First-principles data

CH3CH2CH2CH2(a) → CH3CH2CHCH2(a) + H(a) on the Ru(10-15) facet
functional: RPBE//rev-vdW-DF2
remark: not checked against measurements
ΔE_rxn (species adsorbed separately): -0.49 eV